DFT results

compound & symmetry & functional & result \\
\hline
hexagonal Au$_2$CaGa$_2$Zr & P$\bar{6}$m2, No. 187 & r2SCAN & Fermi-level density of states 0.23 per eV per atom \\
tetragonal La$_2$NbPt$_3$Si$_4$ & P$\bar{4}$m2, No. 115 & r2SCAN & cell volume per atom 19 Å³/atom \\
monoclinic Al(OH)$_2$I·2H$_2$O & C2/c, No. 15 & r2SCAN+rVV10 & electron effective mass m$_e$* at 17° from a 0.37 mₑ; electron effective mass at 17° from the normal to the ab plane 0.40 mₑ; electron effective mass along [010] 0.42 mₑ \\
cubic Fe$_4$PtTi & F$\bar{4}$3m, No. 216 & r2SCAN & Fermi-level DOS projected onto Ti 3d orbitals (per eV per Ti atom) 1.30; Fermi-level DOS projected onto Fe 3d orbitals (per eV per Fe atom) 0.78; Fermi-level DOS projected onto Pt 5d orbitals (per eV per Pt atom) 0.59 \\
monoclinic AlF$_5$Mn & C2/c, No. 15 & r2SCAN+U & compression modulus 82 GPa \\
Y4InAlO & Cmcm & r2SCAN & localised surface plasmon Q factor (−ε$_1$/ε$_2$) for 633 nm light 0.22; α$_s$ (opaque sample) 47 %; T$_{vis}$ of a 10 nm film 37 %; spectral width of the hyperbolic regime 0.00 eV; interband ε$_2$ averaged over 800–2500 nm 32 \\
Sc6ZnIn & P4/mmm & r2SCAN & reflectivity (450 nm) 39 %; reflectivity (550 nm) 53 %; reflectivity (633 nm) 59 %; reflectivity (650 nm) 60 % \\
orthorhombic B$_4$MnMo$_3$ & Pmm2, No. 25 & r2SCAN & average Bader volume of Mo 12.5 Å3; average Bader volume of Mn 9.3 Å3; average Bader volume of B 8.1 Å3 \\